Calculated properties

crystal & space group & case & method & work function [eV] \\
\hline
InSiTe$_{3}$ & - & Ge$_\text{In}$ in a sheet, 1 in 6 & PBEsol & 5.01 \\
TiZn(101) slab & P4/mmm & 4.5 Å film & r²SCAN & 4.29 \\
La$_{3}$AuZn$_{2}$(110) slab & P4/mmm & 7.9 Å film & r²SCAN & 3.08 \\
Co$_{5}$Te$_{6}$(10$\bar{1}$1) slab & R$\bar{3}$ & 5.4 Å film & PBEsol & 4.51 \\
InGa4Al & C2/m & (100) surface, 10.2 Å film & PBEsol & 4.16 \\
CaZn$_{2}$AlSi & - & (100)-oriented film, about 12 Å thick ({100} on the underlying tetragonal axes) & PBEsol & 3.97 \\
InNiSb(110) slab & F$\bar{4}$3m & 6.6 Å film & r²SCAN & 4.61 \\
Y2CoAl4Ge2 & - & (001) film, about 10 Å thick (on the ordered crystal's own axes), with Sc for the outermost Y & r²SCAN & 3.28 \\